DFT results

Calculations on an O atom (bonded to 2 In and 1 Ga at 1.84 to 2.20 Å) (the lower in coupling of 2 such) in amorphous In-Ga oxide (In:Ga = 1:1) (defect-free, quenched sample 2) with HSE06 on r²SCAN geometries (remark: such values missed their lab check; a learned potential made the glass) yield a quadrupole coupling C_Q of ¹⁷O of 5.03 MHz.
With HSE06 on r²SCAN geometries, we obtain for an O atom (bonded to 1 In and 3 Zn; 3.04 Å from the defect) at an O vacancy (charge 0; the missing O was bonded to 1 In and 3 Zn; nearest metals In at 1.5 Å, Zn at 1.8 Å, Zn at 1.9 Å, Zn at 2.6 Å and Zn at 3.0 Å) in amorphous In-Ga-Zn oxide (In:Ga:Zn = 5:1:6) (remark: such values missed their lab check; a learned potential made the glass) a quadrupole coupling C_Q of ¹⁷O of -3.75 MHz.
Calculations on an O atom (bonded to 2 In and 1 Ga; 3.93 Å from the defect) at interstitial H (charge -1; as a hydroxyl; nearest metals In at 2.8 Å, In at 2.8 Å, In at 2.9 Å, In at 3.0 Å and In at 3.1 Å) in a-InGaZnO (In:Ga:Zn = 2:1:1) with HSE06 on r²SCAN geometries (remark: such values missed their lab check; a learned potential made the glass; it may ionize in a larger cell; metals trap two of the electrons, and in HSE06 such forms are almost never as stable as charge +1; includes a lasting rearrangement of the glass) yield a quadrupole coupling C_Q of ¹⁷O of 6.35 MHz.
Calculations on an O atom (bonded to 1 Ga and 2 Zn; 2.78 Å from the defect) at an O vacancy (charge 0; the missing O was bonded to 1 In and 2 Ga; nearest metals Ga at 1.5 Å, In at 1.7 Å, Ga at 2.5 Å, Zn at 3.3 Å and In at 3.4 Å) in amorphous InGaZnO4 of low density (5.53 g/cm³) with LAK on r²SCAN geometries (remark: such values missed their lab check; a learned potential made the glass) yield a quadrupole coupling C_Q of ¹⁷O of 4.71 MHz.